First-principles data

Task: estimate the MS2 result for neutral O_i in AlB2-type titanium diboride (24-atom host supercell).
Answer: density of states within about 0.4 eV of the Fermi level 0.182 states/eV per atom

Q: What does DFT (LDA) give for TiSnS2Te2 (space group P3m1)?
A: The density of states within about 0.4 eV of the Fermi level is 0.456 states/eV per atom.

Task: estimate the DFT (LDA) result for Ni2PtPdIr4Si8 (space group Cm, no. 8).
Answer: density of states within about 0.4 eV of the Fermi level 0.262 states/eV per atom

Task: estimate the PBE+D3(BJ) result for Se substituting for S in 2H-TaS2 (space group P63/mmc) (1 in 16) (remark: doubtful).
Answer: density of states within about 0.4 eV of the Fermi level 0.602 states/eV per atom

Task: estimate the optB88-vdW result for P_Se in GeSb2Se2Te2 (space group R-3m, no. 166) (1-in-8 replacement).
Answer: density of states within about 0.4 eV of the Fermi level 0.311 states/eV per atom

Q: What does DFT (PBE) give for neutral antisite S on the Re sublattice in hexagonal As2Re3S3 (space group P-62m) (supercell size: 24 atoms)?
A: The density of states within about 0.4 eV of the Fermi level is 0.569 states/eV per atom.

Task: estimate the DFT (PBE) result for Si substituting for Sb in Ag3Sb (space group Pmmn) (under +1% of biaxial strain in the (010) plane, 25% Si).
Answer: density of states within about 0.4 eV of the Fermi level 0.277 states/eV per atom

Q: What does DFT (r2SCAN) give for ordered PtNiSi0.5Ge1.5 (space group Pm, no. 6)?
A: The density of states within about 0.4 eV of the Fermi level is 0.317 states/eV per atom.

Task: estimate the DFT (PBEsol) result for Ge_Ga in Al2Ga (space group P-3m1, no. 164) (1-in-9 replacement) (remark: doubtful).
Answer: density of states within about 0.4 eV of the Fermi level 0.301 states/eV per atom

Task: estimate the DFT (PBEsol) result for In substituting for Al (14-fold site) in NiCu3Al4 (space group P4/mmm) (6.25% In).
Answer: density of states within about 0.4 eV of the Fermi level 0.244 states/eV per atom

Task: estimate the DFT (r2SCAN) result for Sn3AlZr5 (space group P63/mcm, no. 193).
Answer: density of states within about 0.4 eV of the Fermi level 0.585 states/eV per atom

Task: estimate the DFT (PBE) result for neutral Va_Ga in ordered TiGa0.5Al0.5 (space group Pmmm, no. 47) (32-atom host supercell).
Answer: density of states within about 0.4 eV of the Fermi level 0.877 states/eV per atom